- orthorhombic HMnNiO3 in Cmc21: r2SCAN+U hydrostatic pressure coefficient of the energy gap 6.6 meV/GPa, theoretical band-gap deformation potential dE_g/d ln V -0.95 eV, theoretical a_V (lowest direct gap) -1.16 eV, d ln M/d ln V 0.16, bulk modulus of elasticity 143 GPa
- Co2NiSi in I-4m2: r²SCAN interband contribution to ε_2 at 3 eV 12, interband contribution to ε_2 at 5 eV 6.7